Simulation summary

Q: What does rev-vdW-DF2 give for 1T-NbS2 (space group P-3m1) (+1.2% uniaxial strain along [1-100])?
A: The density of states within about 0.2 eV of the Fermi level is 0.593 states/eV per atom, the mean Fermi velocity is 4.497 10⁵ m/s, the energy relative to the unstrained cell is 1.158 meV/atom and the uniaxial stress, positive in tension is 1.712 GPa.

Q: What does HSE03 give for Ir₃Pt₄Cu (space group P4/mmm) (on the lattice of Co3Pt4Cu)?
A: The density of states within about 0.2 eV of the Fermi level is 0.879 states/eV per atom.